Calculated properties

compound	space group	functional	net magnetic moment [μB/atom]
PdSr2	R-3m, No. 166	r2SCAN+rVV10	0.00
Ni26IrPt4AuGe30BSb	Pm	r2SCAN	0.00
BBO	R-3, No. 148	r2SCAN	0.00
MnCu11As4S13	I-4, No. 82	r2SCAN	0.14
Li2ZrI6	P42/mnm	HSEsol	0.00
PtZnMgO4	Imma, No. 74	HSE06	0.00
Ga3NiYCa	P-4m2, No. 115	PBEsol	0.00
CuAl31Sn16Te16	P2	HSEsol	0.00
NiBa6Ge14Si9O54	P3, No. 143	r2SCAN	0.00
AlSbO6Se	P3, No. 143	r2SCAN+D4	0.00
NiEu2N	Cmcm, No. 63	r2SCAN	3.27
Cu2Cs3Cl5	Pnma, No. 62	r2SCAN	0.00